Simulation summary

Crystal & Symmetry & Case & Method & Remark & Result \\
\hline
tetragonal MgAu6 & P4/mmm & neutral missing Au atom (v_{Au}) (8-fold site), 28-atom host supercell & DFT (r2SCAN) & - & average outward relaxation of the first-neighbor shell around the defect -0.061 angstrom; maximum host-atom displacement Δr_max 0.062 angstrom \\
Mg3In2SnO8 & Cm & neutral Mg-on-In antisite (site 1 of 2), 28-atom cell & DFT (r2SCAN) & - & average outward relaxation of the first-neighbor shell around the defect -0.008 angstrom; maximum host-atom displacement Δr_max 0.076 angstrom \\
monoclinic Y6SiAs2Se3 & C2/m & neutral antisite Se on the As sublattice (Se_{As}), 36-atom host supercell & DFT (r2SCAN) & - & average outward relaxation of the first-neighbor shell around the defect 0.059 angstrom; maximum host-atom displacement Δr_max 0.069 angstrom \\
tetragonal FePtNi2 & I4/mmm & neutral missing Pt atom (v_{Pt}), 32-atom host supercell & DFT (r2SCAN) & - & average outward relaxation of the first-neighbor shell around the defect -0.056 angstrom; maximum host-atom displacement Δr_max 0.095 angstrom \\
tetragonal MoRh2Zn & P4/mmm & neutral antisite Zn on the Mo sublattice (Zn_{Mo}), 32-atom host supercell & DFT-PBEsol & - & average outward relaxation of the first-neighbor shell around the defect -0.003 angstrom; maximum host-atom displacement Δr_max 0.046 angstrom \\
LaCu3Ga4 & P4/mmm & neutral Cu vacancy (5-fold site), 32-atom cell & DFT (r2SCAN) & - & average outward relaxation of the first-neighbor shell around the defect 0.016 angstrom; maximum host-atom displacement Δr_max 0.266 angstrom \\
Ti4C3O & Cmmm & neutral Ti vacancy (next to 4 C and 2 O), 32-atom cell & DFT (r2SCAN) & - & average outward relaxation of the first-neighbor shell around the defect 0.091 angstrom; maximum host-atom displacement Δr_max 0.135 angstrom \\
orthorhombic CaScHf2N4 & Imma & neutral antisite Hf on the Sc sublattice (Hf_{Sc}), 32-atom host supercell & DFT (r2SCAN) & - & average outward relaxation of the first-neighbor shell around the defect -0.034 angstrom; maximum host-atom displacement Δr_max 0.046 angstrom \\
monoclinic CsKIn2I4 & P2/m & neutral antisite K on the In sublattice (K_{In}) (site 2 of 2), 32-atom host supercell & DFT (r2SCAN) & - & average outward relaxation of the first-neighbor shell around the defect 0.004 angstrom; maximum host-atom displacement Δr_max 0.010 angstrom \\
tetragonal Mg4RhCu3 & P4/mmm & neutral antisite Mg on the Cu sublattice (Mg_{Cu}) (site 1 of 3), 32-atom host supercell & DFT (r2SCAN) & - & average outward relaxation of the first-neighbor shell around the defect 0.096 angstrom; maximum host-atom displacement Δr_max 0.096 angstrom \\
orthorhombic NiCu11Sn4 & Pmm2 & neutral antisite Sn on the Cu sublattice (Sn_{Cu}) (site 2 of 6), 32-atom host supercell & DFT (r2SCAN) & - & average outward relaxation of the first-neighbor shell around the defect 0.083 angstrom; maximum host-atom displacement Δr_max 0.217 angstrom \\
tetragonal SrSnS2F & P4/nmm & neutral missing Sn atom (v_{Sn}), 40-atom host supercell & DFT (r2SCAN) & doubtful: the result may have an error that comes from the set-up or the analysis & average outward relaxation of the first-neighbor shell around the defect -0.041 angstrom \\
orthorhombic ordered Cd0.75Hg0.25Te & Pmm2 & neutral missing Te atom (v_{Te}) (next to 3 Cd and 1 Hg), 32-atom host supercell & hybrid DFT (HSE06) & - & average outward relaxation of the first-neighbor shell around the defect -0.116 angstrom; maximum host-atom displacement Δr_max 1.952 angstrom \\
monoclinic K2TeBr4I2 & C2/m & neutral antisite I on the Te sublattice (I_{Te}), 36-atom host supercell & DFT (r2SCAN) & - & average outward relaxation of the first-neighbor shell around the defect 0.101 angstrom; maximum host-atom displacement Δr_max 0.367 angstrom \\
rhombohedral Zn3Ga5 & R-3m & neutral missing Zn atom (v_{Zn}), 32-atom host supercell & DFT (r2SCAN) & - & average outward relaxation of the first-neighbor shell around the defect -0.059 angstrom; maximum host-atom displacement Δr_max 0.243 angstrom \\
hexagonal LaPdNi3B & P6/mmm & neutral antisite Pd on the La sublattice (Pd_{La}) (18-fold site), 36-atom host supercell & DFT (r2SCAN) & - & average outward relaxation of the first-neighbor shell around the defect -0.044 angstrom; maximum host-atom displacement Δr_max 0.339 angstrom \\
orthorhombic Sc5InN6 & Pmmm & neutral missing Sc atom (v_{Sc}) (site 2 of 3), 48-atom host supercell & DFT (r2SCAN) & - & average outward relaxation of the first-neighbor shell around the defect 0.137 angstrom; maximum host-atom displacement Δr_max 0.146 angstrom \\
rhombohedral Ba2BiTaO6 & - & neutral antisite Ta on the Bi sublattice (Ta_{Bi}), 40-atom host supercell & DFT (r2SCAN) & - & average outward relaxation of the first-neighbor shell around the defect -0.185 angstrom; maximum host-atom displacement Δr_max 0.316 angstrom \\
orthorhombic Rb2Mn3Se4 & Ibam & neutral missing Mn atom (v_{Mn}) (site 1 of 2), 36-atom host supercell & DFT (r2SCAN) & not the ground state & average outward relaxation of the first-neighbor shell around the defect 0.138 angstrom; maximum host-atom displacement Δr_max 0.258 angstrom \\
trigonal W3MoS6Te2 & P3m1 & neutral missing S atom (v_{S}) (site 2 of 6), 36-atom host supercell & r2SCAN+D3(BJ) & - & average outward relaxation of the first-neighbor shell around the defect -0.015 angstrom; maximum host-atom displacement Δr_max 0.062 angstrom \\
tetragonal SrLaTi2O6 & I-42m & neutral antisite La on the Ti sublattice (La_{Ti}), 40-atom host supercell & DFT (r2SCAN) & - & average outward relaxation of the first-neighbor shell around the defect 0.215 angstrom; maximum host-atom displacement Δr_max 0.641 angstrom \\
LiH3N3C3O3Cl & R3m & neutral O vacancy, 28-atom cell & hybrid DFT (HSE06) & - & average outward relaxation of the first-neighbor shell around the defect -0.178 angstrom; maximum host-atom displacement Δr_max 0.179 angstrom \\
tetragonal CaY3Si8 & P-4m2 & neutral missing Si atom (v_{Si}) (site 1 of 4), 24-atom host supercell & DFT (r2SCAN) & - & average outward relaxation of the first-neighbor shell around the defect -0.364 angstrom; maximum host-atom displacement Δr_max 0.371 angstrom \\
trigonal BaInVF6 & P3m1 & neutral missing F atom (Va_{F}) (site 1 of 2), 27-atom host supercell & DFT (r2SCAN) & - & average outward relaxation of the first-neighbor shell around the defect 0.067 angstrom; maximum host-atom displacement Δr_max 0.457 angstrom \\